## In$_3$MgSn$_2$, film with its surfaces parallel to the (010) planes, ~14 Å thick, indexed on the ordered crystal's axes, outermost Sn replaced by Sb
r2SCAN results
remark: doubtful
density of states N(E) averaged over approximately E$_F$ ± 0.2 eV: 0.338 states/eV per atom

## IrNi2 (I4/mmm), (001) surface, 15.4 Å film
HSE12 results
density of states N(E) averaged over approximately E$_F$ ± 0.2 eV: 0.780 states/eV per atom